Y2Ge5 [#59], (013) slab / DFT-r2SCAN / γ_surf 0.92 J m-2
CaLa2SnO6 [#14], (112) slab / r²SCAN+rVV10 / γ_surf 1.31 J m-2
KLiTlGaF6 [#216], (111) slab / DFT-r2SCAN / γ_surf 0.33 J m-2
Zr2Fe3Pd [#166], (0001) slab / DFT-r2SCAN / γ_surf 2.26 J m-2
Na2Ag2GaAl3O8 [#1], (101) slab / DFT-r2SCAN / γ_surf 1.23 J m-2
Ni17Ga6O26 [#1], (-111) slab / r²SCAN+U / γ_surf 1.50 J m-2
IrCu17P9 [I-4m2], (100) surface / DFT-r2SCAN / γ_surf 1.00 J m-2
cubic perovskite SrTaO3 [Pm-3m], (221) surface / r²SCAN+rVV10 / γ_surf 1.49 J m-2
TiNiSi-type NbOsSi, (013) slab / DFT-r2SCAN / γ_surf 2.62 J m-2
Li4Sr2LuAlSiN6 [#8], (131) slab / DFT-r2SCAN / γ_surf 1.00 J m-2
Zr3Ta2BeGa3 [P63/mcm], (11-20) surface / DFT-PBEsol / γ_surf 2.20 J m-2
LaY3N4 [#31], (010) slab / DFT-r2SCAN / γ_surf 0.99 J m-2
PtRhSbTe3 [#4], (001) slab / r²SCAN+rVV10 / γ_surf 0.56 J m-2
Mg3Cu2 [#213], (310) slab / DFT-r2SCAN / γ_surf 1.02 J m-2
Ag3PbZn4In(AsO4)6 [#5], (100) slab / DFT-r2SCAN (remark: perhaps lowered by a distortion) / γ_surf 0.90 J m-2
AcTh2NbO8 [#121], (102) slab / DFT-r2SCAN / γ_surf 1.18 J m-2
CuCrO2 [P63/mmc], (10-10) surface / r²SCAN+U / γ_surf 1.25 J m-2
PdHfTi2S6 [#149], (10-12) slab / DFT-r2SCAN / γ_surf 0.51 J m-2
Ni3MnO6 [#146], (10-17) slab / DFT-r2SCAN / γ_surf 1.39 J m-2
Tl4AlBr3Cl4 [#173], (30-31) slab / r²SCAN+rVV10 (remark: perhaps lowered by a distortion) / γ_surf 0.20 J m-2
GaTi4Se8I [#160], (0001) slab / r²SCAN+rVV10 / γ_surf 0.06 J m-2
D022 TaPd3 [I4/mmm], (001) surface / DFT-r2SCAN / γ_surf 2.14 J m-2
Rb4Ag2H3I4F5 [#1], (011) slab / r²SCAN+rVV10 / γ_surf 0.22 J m-2
Ta11O2 [#1], (-311) slab / DFT-r2SCAN / γ_surf 2.30 J m-2
H2SiCO [#24], (001) slab / r²SCAN+rVV10 / γ_surf 1.57 J m-2
Mg2ZnS3 [#9], (101) slab / DFT-r2SCAN / γ_surf 0.63 J m-2
La3Ru [#62], (001) slab / DFT-r2SCAN / γ_surf 0.81 J m-2
cubic spinel zinc orthogermanate [#227], (211) slab / DFT-r2SCAN / γ_surf 1.31 J m-2
BeAl2SiO6 [#64], (131) slab / DFT-r2SCAN / γ_surf 1.65 J m-2
NiCo3Sn6Te6 [#148], (01-12) slab / DFT-r2SCAN / γ_surf 0.71 J m-2
LiCaY3GeS4 [Cm], (100) surface / DFT-r2SCAN / γ_surf 0.73 J m-2
Pt3CuAg5 [#63], (130) slab / r²SCAN+rVV10 / γ_surf 1.51 J m-2